Simulation summary

Calculations on cubic SiC in F4̄3m (sheared along [11̄0] on (111), cell otherwise free to relax) with r2SCAN yield a length of the most stretched Si–C bond at 38.5% shear strain of 2.002 Å and a length of the most stretched Si–C bond at 42% shear strain of 2.022 Å.